We ran DFT-LDA on neutral O at an interstitial site (O_{i}) in AuPt5Ca6 [Immm, orthorhombic] (24 atoms per supercell, pure elements as reference) (remark: doubtful: it includes the strain energy of another functional's geometry) and found that its formation enthalpy is -3.47 eV.
When a (001)-oriented YPo surface [Fm-3m, cubic] (film 6.2 angstroms in thickness) is calculated with HSE06 hybrid DFT, the average DOS within approximately ±0.2 eV of the Fermi level is 0.549 states/eV per atom.
When F incorporated on the O sublattice (F_{O}) (site 5 of 7) in beta-V2BaP4O14 (1-in-28 replacement) is calculated with DFT (PBEsol), the substitution energy is 1.01 eV.
We ran r2SCAN meta-GGA on a neutral La vacancy (V_{La}) (next to 1 Ge and 5 Se) in La5GeSe4 [I4/m, tetragonal] (30 atoms per supercell, pure elements as reference) and found that its formation enthalpy is 2.77 eV.